Calculated properties

Compound, Space group, System, Functional, Remark, Result
NiCoPAs, No. 25, under 8 GPa pressure, SCAN, -, electronic DOS in a window of about ±0.2 eV centered on the Fermi energy 0.535 states/eV per atom
In₃B₃P₅As, No. 156, -, PET-OMAD-S (machine-learned potential), without LO-TO splitting, highest Γ-point phonon frequency 701 cm^-1
HfSnMg₂O₆, No. 146, -, GGA-PBEsol, -, formation energy -2.7 eV per atom
KS3Cl, R3m, -, MACE-MPA-0 (machine-learned potential), -, formation energy -0.3 eV per atom
MnRu2Al, I4/mmm, "-3% biaxial strain in the (001) plane, other dimensions held", PET-OMat-S (machine-learned potential), -, E_strained − E_unstrained 40.52 meV/atom; mean in-plane stress σ_∥ (positive = tensile) -17.81 GPa
Be₃CdS₂Se₂, No. 156, -, SCAN, doubtful: it includes the strain energy of another functional's geometry, formation energy -0.9 eV per atom
SnGeSSe, Pm, -, rev-vdW-DF2, -, CBM effective mass 0.33 m₀
ZnCdMg₂O₄, No. 6, -0.8% biaxial strain parallel to (001), GGA-PBE, -, a-axis length 5.347 Å; unit-cell edge length b 3.334 Å; lattice constant c 5.941 Å; crystal density 4.554 g/cc; average nearest-neighbour interatomic distance 2.007 Å; shortest Zn nearest-neighbour distance 1.986 Å